Computed values

formula  symmetry  case  functional  remark  result
tetragonal ZrHfCu  P4/nmm  -  MS-PBEl  -  electronic DOS in a window of about ±0.2 eV centered on the Fermi energy 0.557 states/eV per atom
trigonal HfTiS2Se2  P-3m1  -  MN15-L  -  electronic DOS in a window of about ±0.2 eV centered on the Fermi energy 0.174 states/eV per atom
Ba5AuZn4  P4/mmm  +1.5% uniaxial strain along [100]  r²SCAN+rVV10+SOC  -  electronic DOS in a window of about ±0.2 eV centered on the Fermi energy 0.858 states/eV per atom
monoclinic WTi2Ge2Si4  C2/m  at the lattice parameters of WMo2Ge2Si4  MS-B86bl  -  electronic DOS in a window of about ±0.2 eV centered on the Fermi energy 0.411 states/eV per atom
monoclinic LaPtAu2  C2/c  +2.4% [100] uniaxial strain  vdW-DF3-opt1  -  electronic DOS in a window of about ±0.2 eV centered on the Fermi energy 0.423 states/eV per atom
tetragonal La2Pt2CuAuZn4  P-4m2  +2.25% [110] uniaxial strain  PBEsol  -  electronic DOS in a window of about ±0.2 eV centered on the Fermi energy 0.551 states/eV per atom; strain energy 0.827 meV per atom; uniaxial normal stress (compression negative) 0.477 GPa
UFeS3  Cmcm  -  LDA  -  electronic DOS in a window of about ±0.2 eV centered on the Fermi energy 1.344 states/eV per atom; spin polarization ratio near the Fermi energy 84.42 %; highest spin magnetic moment among all atomic sites 1.550 μB
orthorhombic IrB2  Pmmn  -  HSE06  -  electronic DOS in a window of about ±0.2 eV centered on the Fermi energy 0.216 states/eV per atom
orthorhombic ordered PtSi0.25Ge0.75  Pmm2  -  PBEsol  -  electronic DOS in a window of about ±0.2 eV centered on the Fermi energy 0.838 states/eV per atom
cubic In2Pb  Fm-3m  -  r2SCAN  doubtful  electronic DOS in a window of about ±0.2 eV centered on the Fermi energy 0.264 states/eV per atom
rhombohedral Co2AgSb4  R-3m  -  LDA  -  electronic DOS in a window of about ±0.2 eV centered on the Fermi energy 0.456 states/eV per atom
Rh5Al3  Cmmm  +2% biaxial strain in the (010) plane  v2-sregTM  -  electronic DOS in a window of about ±0.2 eV centered on the Fermi energy 0.584 states/eV per atom